formula, space group, case, method, result
ordered Cs0.5Rb1.5ZnSn, Pm, -, HSE12s, calculated minimum direct band gap 0.845 eV
Fe2CoPd9, P4/mmm, -, PBEsol, "near-Fermi-level density of states (DOS, window half-width ≈ 0.4 eV) 1.141 states/eV per atom; DOS spin polarization near EF -53.80 %; maximum local spin moment 3.233 Bohr magnetons"
hexagonal beryllium nitride, -, -, r2SCAN, effective mass of electrons 0.35 m0
Li2Se2SbPS2, Pm, on the lattice of Li2Se2AsPS2, PBEsol, average nearest-neighbour interatomic distance 2.403 angstrom; average Sb-site bond length (first coordination sphere) 2.382 angstrom
Y2PdMn3In4, P-4m2, -, r2SCAN, "near-Fermi-level density of states (DOS, window half-width ≈ 0.2 eV) 0.534 states/eV per atom; DOS spin polarization near EF -4.58 %; maximum local spin moment 4.317 Bohr magnetons"
α-ThSi2-type LaSi2, I41/amd, -, rMS-RPBEl, "near-Fermi-level density of states (DOS, window half-width ≈ 0.4 eV) 0.516 states/eV per atom"
HfSn4Se10, P-3m1, -, rev-vdW-DF2, effective mass of electrons 0.39 m0
CoNi3Se4, P-43m, -0.5% biaxial strain in the (110) plane, LDA, E_strain 0.226 meV/atom; average in-plane stress (tensile positive) -0.444 GPa
TiV3W8, P-4m2, -, PET-OMat-S (machine-learned potential), average volume per atom 17.0 Å^3/atom
NbZn2Al, P4/mmm, -, PBEsol+DMFT, largest persistent d-electron local moment in the paramagnet 0.072 Bohr magnetons; maximum short-time (τ = 0) d-shell moment 1.716 Bohr magnetons; quasiparticle mass enhancement 1/Z 1.080
Cu2ZnGeSTe3, Aem2, -, PBEsol, average volume per atom 24.4 Å^3/atom
Ni2PdCuIn8, P422, -, vdW-DF2, E_f 0.00 eV/atom